Calculated properties

Calculations on MgV(CO3)2 [R-3, no. 148] with r²SCAN+U yield an electron mass (in the ab plane) of 3.6 m_e and an electron mass (along c) of 4.7 m_e. Calculations on InCrSe3 [Cmc21, no. 36] with r²SCAN+rVV10 yield an electron mass (along a) of 5.0 m_e, an electron mass (along c) of 20 m_e and an electron mass (along b) of 20 m_e. With r²SCAN+rVV10, we obtain for Rb2OsI2Br4 [Fmmm, no. 69] an electron mass (along a) of 1.6 m_e and an electron mass (along b) of 1.9 m_e. Calculations on K3NbTe2S2 [Fmm2, no. 42] with r²SCAN+rVV10 yield an electron mass (along b) of 0.66 m_e, an electron mass (along a) of 1.6 m_e and an electron mass (along c) of 2.3 m_e. Calculations on Rb2(HTe)(SeH) [Pm, no. 6] with r²SCAN+rVV10 yield an electron mass (at 23° from a) of 0.42 m_e, an electron mass (along b) of 0.51 m_e and an electron mass (along [101]) of 0.62 m_e. Calculations on CoMnO4 [Pmc21] with r²SCAN+U+rVV10 yield an electron mass (along a) of 1.1 m_e, an electron mass (along b) of 1.4 m_e and an electron mass (along c) of 1.9 m_e. Calculations on NaSr2AcO4 [P2/m, no. 10] with r2SCAN yield an electron mass (along [101]) of 0.43 m_e, an electron mass (along b) of 0.47 m_e and an electron mass (along [10−1]) of 2.3 m_e. Calculations on Sr2PN3 [Cmce, no. 64] with r2SCAN yield an electron mass (along b) of 0.39 m_e, an electron mass (along c) of 0.55 m_e and an electron mass (along a) of 0.98 m_e.